{"compound": "a-HfO2 with an OH site density of 6.7 sites/nm²", "system": "reaction O-H* + Hf(NMe2)4 → O-Hf(NMe2)3* + HNMe2 (Hf(NMe2)4 = tetrakis(dimethylamido)hafnium) at a full inhibitor layer of (3-aminopropyl)triethoxysilane (bound by APTES + H* → SiC7H18NO2* + C2H6O; 1.7 per nm²), 1.19 nm² cell, gas at 10 Pa", "method": "transition-state theory on rev-vdW-DF2//r2SCAN+rVV10", "remark": "not checked against measurements; from a constrained structure, not a true saddle; one patch of a glass that a learned potential made; the separated products may be too high; the true top may be higher; with estimated vibrations", "log10 of the net rate per site in s⁻¹, ignoring competing reactions (150 °C)": -17.4, "log10 of the net rate per site in s⁻¹, ignoring competing reactions (250 °C)": -15.1, "log10 of the net rate per site in s⁻¹, ignoring competing reactions (350 °C)": -13.5}